Calculated properties

Calculations on MgCdZnS3(010) (Imm2, #44) (7.9 Å thick film) with r2SCAN meta-GGA yield a conduction band minimum below the vacuum level of 3.61 eV. With DFT (PBEsol), we obtain for CoNi2CuAl4 (R-3m, #166) an electronic density of states near the Fermi level (within about 0.4 eV) of 0.382 states/eV per atom. With HSE06 hybrid DFT, we obtain for Sb replacing vanadium (Sb_V) in WVS2Te2 (P-6m2, #187) (sublattice concentration 1/4) a cell spin magnetic moment of 3.553 μ_B and a highest spin moment of any atom of 1.436 μ_B. Calculations on MgPtAgGa(110) (F-43m, #216) (8.9 Å thick film) with MS-PBEl yield a work function of 4.35 eV.